{"formula": "tetragonal CaTiO3", "sg": "I4/mcm", "case": "(112) surface", "xc": "r2SCAN+rVV10", "γ_surf [J/m^2]": 1.40}
{"formula": "LiCu2Si", "sg": "Fm-3m", "case": "(111) surface", "xc": "r2SCAN", "γ_surf [J/m^2]": 1.08}
{"formula": "Na2BaMnV2O8(0001) slab", "sg": "P-3, no. 147", "xc": "r2SCAN+U", "γ_surf [J/m^2]": 0.70}
{"formula": "Ti6CN(11-22) slab", "sg": "P-31c, no. 163", "xc": "r2SCAN", "γ_surf [J/m^2]": 2.26}
{"formula": "Mg3MnTe4(102) slab", "sg": "I-42m, no. 121", "xc": "r2SCAN+rVV10", "γ_surf [J/m^2]": 0.48}
{"formula": "Ba3In2(PO4)4(102) slab", "sg": "P21/c, no. 14", "xc": "r2SCAN", "γ_surf [J/m^2]": 0.87}
{"formula": "Fe4Co5Ge", "sg": "C2/m", "case": "(310) surface", "xc": "r2SCAN", "γ_surf [J/m^2]": 2.48}
{"formula": "La8BiSc7O24(20-3) slab", "sg": "P-1, no. 2", "xc": "r2SCAN", "γ_surf [J/m^2]": 1.06}
{"formula": "TlAgCdTe3", "sg": "Cm", "case": "(001) surface", "xc": "r2SCAN+rVV10", "γ_surf [J/m^2]": 0.44}
{"formula": "YRh5", "sg": "P6/mmm", "case": "(21-30) surface", "xc": "r2SCAN", "γ_surf [J/m^2]": 2.04}
{"formula": "Li3GdSb2(0001) slab", "sg": "P-3m1, no. 164", "xc": "r2SCAN", "remark": "may be polar", "γ_surf [J/m^2]": 0.67}
{"formula": "Lu2IrAg(331) slab", "sg": "Fm-3m, no. 225", "xc": "r2SCAN+rVV10", "γ_surf [J/m^2]": 1.56}
{"formula": "Nd3Ru2Ga3", "sg": "Cmcm", "case": "(010) surface", "xc": "r2SCAN", "γ_surf [J/m^2]": 0.85}
{"formula": "PbCu7In8Te16(114) slab", "sg": "I-4, no. 82", "xc": "r2SCAN", "γ_surf [J/m^2]": 0.27}
{"formula": "Pu2C3-type Y2C3(110) slab", "xc": "r2SCAN", "γ_surf [J/m^2]": 1.10}
{"formula": "Ca2InAsN4(010) slab", "sg": "Pmn21, no. 31", "xc": "r2SCAN", "γ_surf [J/m^2]": 1.02}